SnSi₅Ge₆ [Cm, no. 8] / WC / formation energy 0.04 eV/atom
Sn2PtS6 [P-3m1] / DFT-LDA / formation energy -0.53 eV/atom
Pb4ZnSnTe6 [P-3m1] / MACE-MPA-0 (machine-learned potential) / formation energy -0.35 eV/atom
Y₃ScO₆ [R3, no. 146] / MACE-MPA-0 (machine-learned potential) / formation energy -3.66 eV/atom
Al₂B₄N₅Sb [Cm, no. 8] / r²SCAN (remark: doubtful: it includes the strain energy of another functional's geometry) / formation energy -0.74 eV/atom
CuRuSeTe [R3m, no. 160] / GGA-PBE (remark: doubtful: it includes the strain energy of another functional's geometry) / formation energy 0.24 eV/atom
Fe2CoPt3Ni2 [Pmmm] / GGA-PBEsol / formation energy -0.17 eV/atom
AuAg₉InSn [P4mm, no. 99] / GGA-PBEsol / formation energy -0.04 eV/atom